formula & case & functional & remark & polar displacement of the metals along the metal-oxygen chain axis [Å] \\
\hline
NbOI2-type NbOBr2 monolayer & biaxial strain of +2%, optimized from a polar starting geometry & r²SCAN & the same calculation in r2SCAN+rVV10 missed its lab check & 0.192 \\